DFT results

compound & system & theory & HSE06 rms displacement of Cu along one axis at 0 K [Å] & HSE06 rms displacement of Cu along one axis at 298 K [Å] \\
\hline
α-copper gallium oxide & element: Cu & harmonic phonons in HSE06 (as a correction to r²SCAN's) & 0.0459 & 0.093 \\